DFT results

PET-OMat-S (machine-learned potential) gives CaHg<sub>3</sub>STe<sub>3</sub> (Amm2) (remark: without LO-TO splitting) a top zone-centre optical mode of 213 cm⁻¹.
Measurements on InMnAu2 (Fm-3m) find a = 6.644 Å (L21, 298 K). DFT-PBEsol gives InMnAu<sub>2</sub> (Fm-3m) a theoretical density of 13.53 g/cm3, an average nearest-neighbor distance ⟨d<sub>NN</sub>⟩ of 2.822 angstrom, a length of lattice vector a of 6.516 angstrom and a ⟨d⟩ from the In site to its 8 NNs of 2.822 angstrom.
mBEEF predicts that Pd<sub>3</sub>TaTeSe<sub>7</sub> (Pm) has a density of states N(E) averaged over approximately E<sub>F</sub> ± 0.4 eV of 0.364 states/eV per atom.
RPA@r²SCAN gives CO2 (P42/mnm) (started as P41212) a relative total energy (P42/mnm phase taken as zero) of -0.04 meV/atom.
DFT-HSE06 gives Co<sub>3</sub>Rh<sub>5</sub> (P4/mmm) a density of states N(E) averaged over approximately E<sub>F</sub> ± 0.2 eV of 0.529 states/eV per atom, a spin polarization near E<sub>F</sub> of -48.42 % and a largest local spin magnetic moment μ<sub>spin</sub> of 2.308 μB.
DFT-PBEsol predicts that Y<sub>3</sub>Li<sub>4</sub>Ge<sub>4</sub> (Immm) (keeping the Y<sub>3</sub>Cu<sub>4</sub>Ge<sub>4</sub> lattice) has a B<sub>0</sub> of 85 GPa.
DFT-PBEsol predicts that PuGa (I4/mmm) (under uniaxial strain of +1.5% in the [110] direction) has a mean strain normal to the load axis of -0.395 %.
LAK gives VW<sub>2</sub>Si<sub>6</sub> (Immm) a density of states N(E) averaged over approximately E<sub>F</sub> ± 0.2 eV of 0.278 states/eV per atom.
DFT-PBEsol predicts that Ca2OPo (P4/nmm) has a wavenumber of the lowest-lying optical phonon at the Brillouin zone centre (negative if imaginary) of 44.53 cm⁻¹, an average ε<sub>∞</sub> of 6.728 and a directionally averaged long-wavelength refractive index of 2.594.
TASK predicts that ordered Cs<sub>0.5</sub>Rb<sub>0.5</sub>O (C222<sub>1</sub>) (ordering with C2 symmetry, 75% of pairs unlike) has a computed energy gap of 4.09 eV.
DFT-PBEsol gives Y<sub>4</sub>Ir<sub>7</sub>Si<sub>6</sub> (Im-3m) a V/N of 16.2 Å3/atom.
DFT-r2SCAN predicts that LaMnRuP<sub>2</sub> (F222) has a V/N of 16.9 Å3/atom.
DFT-HSE06 predicts that AuAgF<sub>6</sub> (P3) (remark: doubtful: it includes the strain energy of another functional's geometry) has an energy relative to the ordered R-3 structure of 88.19 meV/atom.
DFT-r2SCAN predicts that Sc<sub>2</sub>Cu<sub>2</sub>Al (P4/mbm) (remark: doubtful: the k-mesh, or the interpolation on it, may be too coarse) has a density of states N(E) averaged over approximately E<sub>F</sub> ± 0.2 eV of 0.694 states/eV per atom.
AM05 predicts that RbMgAuTe<sub>2</sub> (I-4m2) has a V/N of 30.9 Å3/atom.
DFT-PBEsol gives CsCl-type NiAl a density of states N(E) averaged over approximately E<sub>F</sub> ± 0.2 eV of 0.418 states/eV per atom and an average Fermi velocity of 7.283 10⁵ m/s.
HSE06+D3 gives As<sub>4</sub>Te<sub>5</sub> (P2<sub>1</sub>/m) (pressurized to 1.5 GPa) a computed minimum direct band gap of 1.244 eV.
PET-OMAD-S (machine-learned potential) predicts that K2YBiS4 (P2/m) has a B<sub>0</sub> of 42 GPa.
AM05 predicts that FePd<sub>2</sub>Ni<sub>5</sub> (I4/mmm) (pressurized to 6 GPa) has a magnetic moment of 0.81 μB/atom.
DFT-r2SCAN predicts that ordered K<sub>0.25</sub>Li<sub>0.75</sub>TaO<sub>3</sub> (Im-3) (remark: doubtful) has a harmonic mean of the directional hole effective masses of 2.307 m0.
DFT-PBEsol gives CaLa<sub>2</sub>O<sub>4</sub> (Cmcm) a ΔE<sub>f</sub> of -3.23 eV per atom.
DFT (LDA) gives ScHI2 (R3m) (+4.5% shear strain between [1-100] and [0001]) (remark: doubtful) an electron effective mass m* of 0.86 m0.
MACE-MPA-0 (machine-learned potential) predicts that Fe3Pd4 (R3) has a B<sub>0</sub> of 161 GPa.
MEAM (force field) predicts that A15 V<sub>3</sub>Co (+1% equibiaxial strain in (110)) has a V/N of 13.1 Å3/atom.